Simulation summary

With PBE+D3(BJ), we obtain for B substituting for Si (4-fold site) in Si3Se2O4 (space group C2) (1 in 9) (remark: doubtful: it includes the strain energy of another functional's geometry) a substitution energy of 1.92 eV.

Calculations on Mg substituting for Ti (site 5 of 5) in TaTi7Si8 (space group Pmmm) (1 in 14) with GGA-PBEsol yield a substitution energy of 1.61 eV.

Calculations on a Ti substitutional on vanadium in NbVS4 (space group P-6m2) (on 1 of 4 sublattice sites) with GGA-PBEsol (remark: doubtful: it includes the strain energy of another functional's geometry) yield a substitution energy of -0.76 eV.

With PET-OMAD-S (machine-learned potential), we obtain for Bi substituting for Ge in a sheet of GeSe2 (1 in 12) a substitution energy of 0.54 eV.